polar Pca2₁ phase of Hf0.5Zr0.5O2 with 6.25 cat.% Ge, (111) film at +2% biaxial strain, one quasi-random Hf15Zr15Ge2O64 cell, single domain, axis 1 the long one and 3 along the polarization as counted from fluorite; DFT (LDA) (remark: not checked against measurements); elastic stiffness C11: 290 GPa; elastic stiffness C22: 371 GPa; elastic stiffness C33: 377 GPa; elastic stiffness C23: 127 GPa; elastic stiffness C13: 88 GPa; elastic stiffness C12: 109 GPa
HfO2 (polar orthorhombic, No. 29) doped with In and Nb on 3.12% and 3.12% of the cation sites respectively, stress-free, one quasi-random Hf30InNbO64 cell, single domain, axis 1 the long one and 3 along the polarization as counted from fluorite; r²SCAN+rVV10 (remark: not checked against measurements); elastic stiffness C11: 399 GPa; elastic stiffness C22: 413 GPa; elastic stiffness C33: 402 GPa; elastic stiffness C23: 134 GPa; elastic stiffness C13: 116 GPa; elastic stiffness C12: 154 GPa
polar orthorhombic (Pca21) Hf0.75Zr0.25O2 with La on 6.25% of the cation sites and compensating vacancies on 1.56% of the O sites, stress-free, one quasi-random Hf23Zr7La2O63 cell, single domain, axis 1 the long one and 3 along the polarization as counted from fluorite; DFT (r2SCAN) (remark: not checked against measurements); elastic stiffness C11: 342 GPa; elastic stiffness C22: 370 GPa; elastic stiffness C33: 373 GPa; elastic stiffness C23: 124 GPa; elastic stiffness C13: 104 GPa; elastic stiffness C12: 132 GPa
wurtzite Al0.67Sc0.33N alloyed with Y at 8.33% of the cation sites, stress-free, one quasi-random Al28Sc16Y4N48 cell, single domain; DFT (r2SCAN) (remark: not checked against measurements); elastic stiffness C11: 277 GPa; elastic stiffness C12: 145 GPa; elastic stiffness C13: 129 GPa; elastic stiffness C33: 197 GPa; elastic stiffness C44: 95 GPa
Zn and Zr co-doped wurtzite AlN (4.17% and 4.17% of cation sites, respectively), stress-free, one quasi-random Al44Zn2Zr2N48 cell, single domain; DFT (r2SCAN) (remark: not checked against measurements); elastic stiffness C11: 380 GPa; elastic stiffness C12: 139 GPa; elastic stiffness C13: 111 GPa; elastic stiffness C33: 351 GPa; elastic stiffness C44: 114 GPa
ZrO2 (polar orthorhombic, No. 29) doped with La and Mo on 6.25% and 3.12% of the cation sites respectively, stress-free, one quasi-random Zr29La2MoO64 cell, single domain, axis 1 the long one and 3 along the polarization as counted from fluorite; r²SCAN+rVV10 (remark: not checked against measurements); elastic stiffness C11: 292 GPa; elastic stiffness C22: 353 GPa; elastic stiffness C33: 342 GPa; elastic stiffness C23: 115 GPa; elastic stiffness C13: 85 GPa; elastic stiffness C12: 113 GPa
wurtzite Al0.75Sc0.25N alloyed with Lu at 8.33% of the cation sites, stress-free, one quasi-random Al32Sc12Lu4N48 cell, single domain; DFT (r2SCAN) (remark: not checked against measurements); elastic stiffness C11: 302 GPa; elastic stiffness C12: 146 GPa; elastic stiffness C13: 128 GPa; elastic stiffness C33: 224 GPa; elastic stiffness C44: 100 GPa
Pca2₁ ZrO2 with 9.38% Be on cation sites, compensated by vacancies on 4.69% of O sites, stress-free, one quasi-random Zr29Be3O61 cell, single domain, axis 1 the long one and 3 along the polarization as counted from fluorite; hybrid DFT (HSE06) (remark: not checked against measurements; a more distorted form of the stress-free polar phase is lower); elastic stiffness C11: 326 GPa; elastic stiffness C22: 350 GPa; elastic stiffness C33: 349 GPa; elastic stiffness C23: 115 GPa; elastic stiffness C13: 109 GPa; elastic stiffness C12: 128 GPa
Gd–Ce co-doped polar o-phase Hf0.5Zr0.5O2 (Pca2_1) with Gd on 12.5% and Ce on 6.25% of cation sites, compensated by vacancies on 3.12% of O sites, stress-free, one quasi-random Hf13Zr13Gd4Ce2O62 cell, single domain, axis 1 the long one and 3 along the polarization as counted from fluorite; r²SCAN+rVV10 (remark: not checked against measurements; the polar phase is strongly distorted; a more distorted form of the stress-free polar phase is lower); elastic stiffness C11: 332 GPa; elastic stiffness C22: 398 GPa; elastic stiffness C33: 396 GPa; elastic stiffness C23: 143 GPa; elastic stiffness C13: 128 GPa; elastic stiffness C12: 128 GPa
polar orthorhombic (Pca21) ZrO2 with Sc on 6.25% of the cation sites and compensating vacancies on 1.56% of the O sites, (111) film at +1% biaxial strain, one quasi-random Zr30Sc2O63 cell, single domain, axis 1 the long one and 3 along the polarization as counted from fluorite; DFT (r2SCAN) (remark: not checked against measurements); elastic stiffness C11: 309 GPa; elastic stiffness C22: 371 GPa; elastic stiffness C33: 376 GPa; elastic stiffness C23: 120 GPa; elastic stiffness C13: 88 GPa; elastic stiffness C12: 117 GPa
wurtzite Al0.67Sc0.33N alloyed with La at 2.08% of the cation sites, stress-free, one quasi-random Al31Sc16LaN48 cell, single domain; r²SCAN+rVV10 (remark: not checked against measurements); elastic stiffness C11: 298 GPa; elastic stiffness C12: 147 GPa; elastic stiffness C13: 132 GPa; elastic stiffness C33: 211 GPa; elastic stiffness C44: 97 GPa
Pca2₁ HfO2 with 6.25% Ca on cation sites, compensated by vacancies on 3.12% of O sites, (001) film at +2% biaxial strain, one quasi-random Hf30Ca2O62 cell, single domain, axis 1 the long one and 3 along the polarization as counted from fluorite; r²SCAN+rVV10 (remark: not checked against measurements); elastic stiffness C11: 259 GPa; elastic stiffness C22: 351 GPa; elastic stiffness C33: 348 GPa; elastic stiffness C23: 106 GPa; elastic stiffness C13: 76 GPa; elastic stiffness C12: 79 GPa
wurtzite GaN alloyed with B at 16.7% of the cation sites, (0001) film at -1% biaxial strain, one quasi-random Ga40B8N48 cell, single domain; r²SCAN+rVV10 (remark: not checked against measurements); elastic stiffness C11: 429 GPa; elastic stiffness C12: 161 GPa; elastic stiffness C13: 107 GPa; elastic stiffness C33: 423 GPa; elastic stiffness C44: 108 GPa
O-doped wurtzite Al0.75Sc0.25N with O on 6.25% of anion sites and charge-compensating vacancies on 2.08% of cation sites, (0001) film at -1% biaxial strain, one quasi-random Al35Sc12N45O3 cell, single domain; r²SCAN+rVV10 (remark: not checked against measurements); elastic stiffness C11: 328 GPa; elastic stiffness C12: 155 GPa; elastic stiffness C13: 123 GPa; elastic stiffness C33: 275 GPa; elastic stiffness C44: 94 GPa
HfO2 (polar orthorhombic, No. 29) doped with Gd and Nb on 6.25% and 6.25% of the cation sites respectively, stress-free, one quasi-random Hf28Gd2Nb2O64 cell, single domain, axis 1 the long one and 3 along the polarization as counted from fluorite; DFT (LDA) (remark: not checked against measurements); elastic stiffness C11: 411 GPa; elastic stiffness C22: 407 GPa; elastic stiffness C33: 386 GPa; elastic stiffness C23: 138 GPa; elastic stiffness C13: 132 GPa; elastic stiffness C12: 167 GPa
Pca2₁ ZrO2 with 18.8% Sb on cation sites, compensated by vacancies on 4.69% of O sites, stress-free, one quasi-random Zr26Sb6O61 cell, single domain, axis 1 the long one and 3 along the polarization as counted from fluorite; DFT (PBEsol) (remark: not checked against measurements); elastic stiffness C11: 267 GPa; elastic stiffness C22: 283 GPa; elastic stiffness C33: 291 GPa; elastic stiffness C23: 106 GPa; elastic stiffness C13: 84 GPa; elastic stiffness C12: 105 GPa
wurtzite AlN alloyed with Lu at 33.3% of the cation sites, (0001) film at +2% biaxial strain, one quasi-random Al32Lu16N48 cell, single domain; DFT (LDA) (remark: not checked against measurements); elastic stiffness C11: 268 GPa; elastic stiffness C12: 133 GPa; elastic stiffness C13: 129 GPa; elastic stiffness C33: 184 GPa; elastic stiffness C44: 101 GPa
polar orthorhombic (Pca21) ZrO2 with Sr on 3.12% of the cation sites and Mo on 3.12% of the cation sites, stress-free, one quasi-random Zr30SrMoO64 cell, single domain, axis 1 the long one and 3 along the polarization as counted from fluorite; DFT (LDA) (remark: not checked against measurements); elastic stiffness C11: 368 GPa; elastic stiffness C22: 375 GPa; elastic stiffness C33: 349 GPa; elastic stiffness C23: 129 GPa; elastic stiffness C13: 117 GPa; elastic stiffness C12: 152 GPa
Pca2₁ ZrO2 with 3.12% Mg on cation sites, compensated by vacancies on 1.56% of O sites, (111) film at +3% biaxial strain, one quasi-random Zr31MgO63 cell, single domain, axis 1 the long one and 3 along the polarization as counted from fluorite; DFT (r2SCAN) (remark: not checked against measurements; the polar phase is strongly distorted); elastic stiffness C11: 159 GPa; elastic stiffness C22: 337 GPa; elastic stiffness C33: 348 GPa; elastic stiffness C23: 95 GPa; elastic stiffness C13: 25 GPa; elastic stiffness C12: 44 GPa
Mg and Hf co-doped wurtzite AlN (8.33% and 8.33% of cation sites, respectively), (0001) film at +2% biaxial strain, one quasi-random Al40Mg4Hf4N48 cell, single domain; DFT (PBEsol) (remark: not checked against measurements); elastic stiffness C11: 306 GPa; elastic stiffness C12: 116 GPa; elastic stiffness C13: 113 GPa; elastic stiffness C33: 221 GPa; elastic stiffness C44: 110 GPa
ZrO2 (polar orthorhombic, No. 29) doped with In and Nb on 6.25% and 6.25% of the cation sites respectively, stress-free, one quasi-random Zr28In2Nb2O64 cell, single domain, axis 1 the long one and 3 along the polarization as counted from fluorite; DFT (PBEsol) (remark: not checked against measurements); elastic stiffness C11: 339 GPa; elastic stiffness C22: 365 GPa; elastic stiffness C33: 354 GPa; elastic stiffness C23: 124 GPa; elastic stiffness C13: 102 GPa; elastic stiffness C12: 136 GPa
wurtzite Al0.75Sc0.25N with Be on 4.17% of the cation sites and O on 4.17% of the anion sites, stress-free, one quasi-random Al34Sc12Be2N46O2 cell, single domain; DFT (LDA) (remark: not checked against measurements); elastic stiffness C11: 312 GPa; elastic stiffness C12: 148 GPa; elastic stiffness C13: 132 GPa; elastic stiffness C33: 221 GPa; elastic stiffness C44: 102 GPa
Pca2₁ ZrO2 with 6.25% Y on cation sites, compensated by vacancies on 1.56% of O sites, (001) film at 0% biaxial strain, one quasi-random Zr30Y2O63 cell, single domain, axis 1 the long one and 3 along the polarization as counted from fluorite; DFT (r2SCAN) (remark: not checked against measurements); elastic stiffness C11: 337 GPa; elastic stiffness C22: 373 GPa; elastic stiffness C33: 373 GPa; elastic stiffness C23: 125 GPa; elastic stiffness C13: 104 GPa; elastic stiffness C12: 134 GPa
Ca and Ti co-doped wurtzite AlN (8.33% and 8.33% of cation sites, respectively), (0001) film at +1% biaxial strain, one quasi-random Al40Ca4Ti4N48 cell, single domain; DFT (PBEsol) (remark: not checked against measurements); elastic stiffness C11: 304 GPa; elastic stiffness C12: 127 GPa; elastic stiffness C13: 114 GPa; elastic stiffness C33: 247 GPa; elastic stiffness C44: 99 GPa